Calculated properties

| compound | space group | system | theory | result |
|---|---|---|---|---|
| Cu1 F6 Hf1 | R-3, rhombohedral | - | DFT (PBEsol) | V/N 15 Å^3/atom |
| Ge1 Si3 Sn4 | P3m1, trigonal | (0001)-plane biaxial strain: +1.5% | mBJ | computed smallest direct gap 0.405 eV |